DFT results

perovskite NaZnF3 by PBEsol (remark: doubtful) → orientationally averaged effective hole mass (harmonic average) 1.554 mₑ
Fe3Mn6GeSi2 in P-3m1 by MACE-MPA-0 (machine-learned potential) → lowest optical phonon frequency at Γ (imaginary shown as negative) 85.67 cm^-1
MgZn2O3 in C2, C2 chemical order, 50% hetero-pairs by PBE → heat of formation -1.8 eV atom⁻¹
HfSnSe2S2, free-standing 2D crystal, uniaxial strain εyy = -1.6%, y in-plane and ⊥ shortest lattice vector by HSE06 (remark: doubtful) → ionization potential (IP) 6.5 eV
AuCuPb4Sn4 in C2 by PBE → density of states within about 0.2 eV of the Fermi energy 0.476 states/eV per atom
Ta2W3MoN6 in Amm2, [010] axis strained uniaxially by +4.5% by PBEsol → density of states within about 0.4 eV of the Fermi energy 0.483 states/eV per atom
ordered Cd0.5Zn0.5S in P3m1 by PBEsol → cell volume per atom 22 A^3/atom
Cd3Se2Te in P3m1, P3m1 chemical order, 33% hetero-pairs by r2SCAN → heat of formation -0.7 eV atom⁻¹
MnFePtNi in Pmmm, +2.4% strain along [100], no Poisson relaxation by WC → calculated band gap 0.0 eV
Cu2InGaO4 in P-3m1, sheared by +3% between the [11-20] and [1-100] axes by PBEsol → energy relative to the unstrained structure 1.760 meV per atom, tangential stress 1.528 GPa
In3AlGaAs5 in Cm, [010] axis strained uniaxially by +1% by PBEsol → energy relative to the unstrained structure 0.664 meV per atom, uniaxial normal stress (compression negative) 0.819 GPa
P2Se3, free-standing 2D crystal, +2% in-plane uniaxial strain perpendicular to the shortest lattice vector, other dimensions fixed by PBE (remark: doubtful: it relaxed to a cell whose proportions differ from the given one's by over 8%) → effective mass of electrons 1.29 mₑ
PdCo2 in P6_3/mmc by EAM (force field) → cell volume per atom 13 A^3/atom
Pr2V6AsP4 in I4/mmm by PBE → lattice parameter along the a axis 3.800 angstrom, unit-cell edge length c 30.62 angstrom
ordered Mg0.25Zn0.75O in P-4m2, +4.5% strain along [110], no Poisson relaxation by rigid-ion Morse (force field) (remark: without LO-TO splitting) → highest phonon wavenumber at q = 0 (without LO–TO splitting) 627 cm^-1
LaBiAl2O6 in I-42m, P = 1.5 GPa by r2SCAN → cell volume per atom 11 A^3/atom
CoNbS4, sheet, +1% uniaxial strain along a shortest lattice vector by PBE → workfunction 5.2 eV
SnSi2Ge3 in P3m1 by PBEsol → heat of formation 0.1 eV atom⁻¹
Ga3AlAs3Sb in Pmm2 by PBEsol → heat of formation -0.3 eV atom⁻¹
Sn2Ge5Si5 in P1 by GFN1-xTB (tight binding) (remark: without LO-TO splitting) → highest phonon wavenumber at q = 0 (without LO–TO splitting) 429 cm^-1
Y2CdSe4 in P3m1, P = 1.5 GPa by SevenNet-0 (machine-learned potential) → lowest optical phonon frequency at Γ (imaginary shown as negative) -30.29 cm^-1
ordered HfS1.5Se0.5 in P3m1 by PBE+D3(BJ) → elastic stiffness c33 44.29 GPa, elastic stiffness c44 12.57 GPa
CoNiSi2 in Pmn2_1, cell parameters taken from PtNiSi2 by WC → density of states within about 0.2 eV of the Fermi energy 0.374 states/eV per atom
Bi3ZnN in Pm-3m, cell parameters taken from Ir3ZnN by PBE → avg. NN distance rNN 2.208 angstrom, Bi-site bond length averaged over the 2 nearest neighbours 2.040 angstrom